First-principles data

formula & space group & theory & formation energy per atom [eV per atom] \\
\hline
Lu$_{2}$NbO$_{5}$(OH) & #1 & DFT (r2SCAN) & -3.15 \\